Calculated properties

r2SCAN+rVV10 gives YbPd2Pb (Fm-3m) (remark: the magnetic order is undecided) a magnetic moment per atom of 0.1 μB per atom.
r2SCAN+rVV10 gives AcS (#187) a magnetic moment per atom of 0.0 μB per atom.
r2SCAN+rVV10 gives TlGePS (Pmn21) a magnetic moment per atom of 0.0 μB per atom.
r2SCAN+rVV10 predicts that InCl (#194) has a magnetic moment per atom of 0.0 μB per atom.
vdW-DF-cx gives LaAlI (P-3m1) a magnetic moment per atom of 0.0 μB per atom.
r2SCAN+rVV10 predicts that full-Heusler YPd$_2$Pb has a magnetic moment per atom of 0.0 μB per atom.
r2SCAN+rVV10 predicts that Na2ThP2 (P-3m1) has a magnetic moment per atom of 0.0 μB per atom.
r2SCAN predicts that TbCo2Ge2 (I4/mmm) (remark: 4f moments left out) has a magnetic moment per atom of 0.0 μB per atom.